{"compound": "InGa3P4", "space_group": "Pm", "method": "GFN1-xTB (tight binding)", "lowest optical phonon frequency at Γ (imaginary shown as negative) [cm^-1]": 52.85}
{"compound": "Sc2AlGaW2O12", "space_group": "P-3", "method": "r²SCAN", "lowest optical phonon frequency at Γ (imaginary shown as negative) [cm^-1]": 57.76, "one-third of the trace of the high-frequency dielectric tensor": 5.035, "orientationally averaged refractive index in the long-wavelength limit": 2.244, "optical anisotropy Δn (n_e − n_o)": -0.210}
{"compound": "B2Al4N5P", "space_group": "P3m1", "method": "r²SCAN", "lowest optical phonon frequency at Γ (imaginary shown as negative) [cm^-1]": 44.56}
{"compound": "Cs2ZnCl2Br2", "space_group": "I4/mmm", "system": "using the Cs2CdCl2Br2 cell parameters", "method": "r²SCAN", "lowest optical phonon frequency at Γ (imaginary shown as negative) [cm^-1]": -110.0, "one-third of the trace of the high-frequency dielectric tensor": 2.835, "orientationally averaged refractive index in the long-wavelength limit": 1.684, "optical anisotropy Δn (n_e − n_o)": -0.040}
{"compound": "Hf2AlSi2", "space_group": "Immm", "method": "GGA-PBEsol", "lowest optical phonon frequency at Γ (imaginary shown as negative) [cm^-1]": 91.29}
{"compound": "AlSiCN", "space_group": "P3m1", "system": "biaxially strained by -1.2% in the (0001) plane", "method": "r²SCAN", "lowest optical phonon frequency at Γ (imaginary shown as negative) [cm^-1]": 255.8, "one-third of the trace of the high-frequency dielectric tensor": 5.327, "orientationally averaged refractive index in the long-wavelength limit": 2.308, "optical anisotropy Δn (n_e − n_o)": 0.009}
{"compound": "Na2Al2S3Se", "space_group": "C2", "method": "r²SCAN", "lowest optical phonon frequency at Γ (imaginary shown as negative) [cm^-1]": 84.50, "one-third of the trace of the high-frequency dielectric tensor": 3.901, "orientationally averaged refractive index in the long-wavelength limit": 1.975}
{"compound": "Zn4SSeTe2", "space_group": "P-42m", "method": "Stillinger-Weber (force field)", "lowest optical phonon frequency at Γ (imaginary shown as negative) [cm^-1]": 93.25}